{"formula": "Ba3Pd2", "sg": "R-3", "xc": "r2SCAN meta-GGA", "single-crystal elastic constant C11 [GPa]": 30.4, "single-crystal elastic constant C12 [GPa]": 11.1, "single-crystal elastic constant C13 [GPa]": 17.3, "single-crystal elastic constant C33 [GPa]": 41.6, "single-crystal elastic constant C44 [GPa]": 12.1, "single-crystal elastic constant C14 [GPa]": -0.4}